Calculated properties

formula; space group; system; functional; remark; highest-frequency Γ mode without LO–TO splitting [cm-1]
trigonal Zr₂HfBa₃O₉; No. 164; +1.12% shear deformation between [0001] and [112̄0]; MACE-MPA-0 (machine-learned potential); without LO-TO splitting; 745
herzenbergite (SnS); -; -2.25% strain along [010], no Poisson relaxation; PET-MAD-S 1.6 (machine-learned potential); without LO-TO splitting; 277
Cu4Si; I4/m; +2.25% uniaxial strain along [001], other dimensions held; PET-MAD-S 1.6 (machine-learned potential); without LO-TO splitting; 267
tetragonal Ga₂Y₄O; No. 139; -; MACE-MPA-0 (machine-learned potential); without LO-TO splitting; 402
tetragonal LiRbCl₂; No. 129; -; PET-OMat-S (machine-learned potential); without LO-TO splitting; 372
tetragonal Cu₂BeSiS₄; No. 121; -; r2SCAN+D4; without LO-TO splitting; 577
TiIr; Cmmm; -0.75% biaxial strain in the (001) plane; GAM; without LO-TO splitting; 317
orthorhombic SnAgCuY₂; No. 38; under 2 GPa pressure; r2SCAN; without LO-TO splitting; 195
HfTiPd2Cu2Al2; P-4m2; -; PBEsol; without LO-TO splitting; 296
tetragonal Ag₂Hf; No. 129; under 7.5 GPa pressure; PET-OMat-S (machine-learned potential); without LO-TO splitting; 179
hexagonal AlCuNb; No. 194; -; PBEsol; without LO-TO splitting; 372
hexagonal ZnSrSi; No. 194; -; r2SCAN; without LO-TO splitting; 293
tetragonal ZnNi₄La₂Ge₃; No. 115; -; r2SCAN; without LO-TO splitting; 227
AlBiSe; P21/m; -; LDA; without LO-TO splitting; 391
Cu2GeSTe2; Imm2; +3% uniaxial strain along [001], other dimensions held; r2SCAN; without LO-TO splitting; 267
Cs2GeCl4Br2; I4/mmm; -; PBEsol; without LO-TO splitting; 288